- bare CoSi2(111), ending in a Si-Co-Si trilayer, surface Si atom (bonded to 3 Co and 2 Si, and to C of the adsorbate; level with the adsorbate-free surface's top heavy atom; one of 2 alike) beside reacted hexafluorobutadiene (split into C4F5 (on Co and Si) and F (on Si)), coverage 0.91 per nm²: RPBE ΔSCF on r2SCAN+rVV10 geometries (remark: its lab check passed, but had no case like this; other products may be lower) binding energy Eb of the silicon 2p3/2 level with respect to the Fermi energy after calibration to one experimental line 99.10 eV, Si 2p3/2 core-level shift with respect to the substrate line -0.40 eV
- dried non-crystalline SiO2 with strained, surface-exposed Si and free OH at an areal density of 1.4 nm⁻², surface Si atom (bonded to 4 O, and to S of the adsorbate; 1.5 Å below the adsorbate-free surface's top heavy atom) beside intact adsorbed EtSH, θ = 0.69 nm⁻²: HSE06 ΔSCF on r2SCAN+rVV10 geometries (remark: its lab check passed, but had no case like this; one small patch, and a learned potential made the glass; the surface is metastable, as it has a lower form; at best metastable, as a reacted form is lower) EB(Si 2p3/2) (adsorbate-free surface E_vac = 0, calibrated to one experimental line) 109.36 eV, Si 2p3/2 core-level shift with respect to the substrate line 0.51 eV
- clean Si(100)-p(2×2) surface with asymmetric dimers, surface Si atom (bonded to 3 Si, and to Si of the adsorbate; 0.3 Å below the adsorbate-free surface's top heavy atom) beside reacted SiH2Cl2 (split into ClH2Si (on Si) and Cl (on Si)), θ = 0.85 nm⁻²: HSE06 ΔSCF on r2SCAN+rVV10 geometries (remark: its lab check passed, but had no case like this; other products may be lower) EB(Si 2p3/2) (adsorbate-free surface E_vac = 0, calibrated to one experimental line) 104.50 eV, Si 2p3/2 core-level shift with respect to the substrate line 0.20 eV
- pristine β-Si3N4(10-10), surface Si atom (bonded to 3 N, and to Cl of the adsorbate; 0.4 Å above the adsorbate-free surface's top heavy atom) beside reacted AlMe2Cl (split into CH3Al (on N), CH3 (on Si) and Cl (on Si)), θ = 0.76 nm⁻²: PBEsol ΔSCF on r2SCAN+rVV10 geometries (remark: its lab check passed, but had no case like this; other products may be lower) EB(Si 2p3/2) (adsorbate-free surface E_vac = 0, calibrated to one experimental line) 108.18 eV, Si 2p3/2 core-level shift with respect to the substrate line 0.91 eV
- bare NiSi(010), in the setting Pnma, whose b is the shortest axis, surface Si atom (bonded to 4 Ni and Si, and to N of the adsorbate; level with the adsorbate-free surface's top heavy atom) beside intact adsorbed NH3, coverage 0.89 per nm²: r2SCAN ΔSCF on r2SCAN+rVV10 geometries (remark: its lab check passed, but had no case like this; the thin slab distorts; the surface is metastable, as it has a lower form) binding energy Eb of the silicon 2p3/2 level with respect to the Fermi energy after calibration to one experimental line 99.91 eV, Si 2p3/2 core-level shift with respect to the substrate line 0.34 eV, Si 2p3/2 initial-state shift vs. the substrate line 0.24 eV, final-state component of the Si 2p3/2 CLS (referenced to the substrate line) 0.10 eV
- bare Si0.5Ge0.5(100) in the p(2×2) buckled-dimer reconstruction, surface Si atom (bonded to 2 Si and Ge, and to O of the adsorbate; 0.7 Å below the adsorbate-free surface's top heavy atom) beside intact adsorbed acetic acid, θ = 0.82 nm⁻²: PBEsol ΔSCF on r2SCAN+rVV10 geometries (remark: one random arrangement of the alloy) EB(Si 2p3/2) (adsorbate-free surface E_vac = 0, calibrated to one experimental line) 105.08 eV, Si 2p3/2 core-level shift with respect to the substrate line 0.79 eV
- clean α-Al2O3(0001), Si atom (bonded to 4 F, and to O of the surface) of intact adsorbed SiF4, θ = 0.73 nm⁻²: r2SCAN ΔSCF on r2SCAN+rVV10 geometries (remark: its lab check passed, but had no case like this; partly dissociated, with a bond stretched by over 18%; a bond of the surface opens) EB(Si 2p3/2) (adsorbate-free surface E_vac = 0, calibrated to one experimental line) 109.96 eV
- clean NiAl(110), Si atom (bonded to 2 F, and to 2 Ni of the surface) of intact adsorbed SiF2, θ = 1.08 nm⁻²: PBEsol ΔSCF on r2SCAN+rVV10 geometries (remark: its lab check passed, but had no case like this) binding energy Eb of the silicon 2p3/2 level with respect to the Fermi energy after calibration to one experimental line 100.94 eV
- structurally distorted (100)-oriented cubic TaN with a bare surface, Si atom (in C3H9Si; bonded to 3 C, and to N of the surface) of reacted SiHMe3 (split into C3H9Si (on N) and H (on Ta)), θ = 0.65 nm⁻²: PBEsol ΔSCF on r2SCAN+rVV10 geometries (remark: its lab check passed, but had no case like this; the thin slab distorts; the surface is metastable, as it has a lower form; the slab is probably too thin, so it may be 0.4 eV off; other products may be lower) binding energy Eb of the silicon 2p3/2 level with respect to the Fermi energy after calibration to one experimental line 101.22 eV